| formula | case | method | remark | result |
|---|---|---|---|---|
| pristine (001) facet of C54-type TiSi$_2$ | surface Ti atom (bonded to 7 Si, and to N and Ta of the adsorbate; 0.1 Å above the adsorbate-free surface's top heavy atom) beside reacted Ta(NtBu)(NEt2)3 (split into C12H29N3Ta (on Si and Ti) and C4H10N (on Si and Ti)), coverage 0.64 per nm² | r2SCAN ΔSCF on r2SCAN+rVV10 geometries | its lab check passed, but had no case like this; the thin slab distorts; the surface is metastable, as it has a lower form; its calibration, in a metal, may not carry over; other products may be lower | Ti 2p3/2 binding energy (referenced to the Fermi level, calibrated to one measured line) 453.91 eV |
| amorphous In-Ga-Zn-O (In:Ga:Zn = 2:1:1) | In atom (bonded to 6 O; 3.76 Å from the defect) at interstitial H (charge -1; as H on metal; nearest metals In at 1.7 Å, Zn at 2.3 Å, Ga at 3.0 Å, In at 3.4 Å and In at 3.4 Å) | r2SCAN | such values missed their lab check, which had only other elements; a learned potential made the glass; usually not the lowest form at this charge | QCC C_Q for In-115 -270 MHz; electric-field-gradient (EFG) asymmetry η 0.50 |
| Co(CO)$_2$* → Co(CO)* + CO* on Co/Si-terminated CoSi(100) | - | harmonic transition-state theory on optB88-vdW//rev-vdW-DF2 | the same calculation in rev-vdW-DF2 missed its lab check on barriers; no saddle was found on the path | log10 of the forward rate coefficient in s⁻¹ at 200 °C 9.5; log10 of the forward rate coefficient in s⁻¹ at 300 °C 10.3; log10 of the forward rate coefficient in s⁻¹ at 400 °C 10.8; log10 of the reverse rate constant in s⁻¹ at 300 °C, per site at unit coverages 11.0 |
| an adlayer of NH3 on Al-terminated Al3Ta(110) | 1.4 nm² cell | rev-vdW-DF2 | - | work function for an areal density of 0.7 adsorbates per nm² 3.33 eV; average Bader charge per adsorbate at a coverage of 0.7 nm⁻² -0.06 e; work function for an areal density of 2.9 adsorbates per nm² 2.22 eV; average Bader charge per adsorbate at a coverage of 2.9 nm⁻² -0.13 e; work function for an areal density of 4.3 adsorbates per nm² 2.15 eV; average Bader charge per adsorbate at a coverage of 4.3 nm⁻² -0.19 e |